Crystal  Case  Method  Remark  Trap energy E_T − E_V for the +2/+1 transition, with respect to the a-In2O3 valence band [eV]
Ga_In with added H near the a-HfO2/a-In2O3 interface  z = 3.1 Å into amorphous In2O3, with z = 0 at interface 1  HISS  one site in one model; a metastable level in HSE06; the same calculation in HSE06 missed its lab check  1.28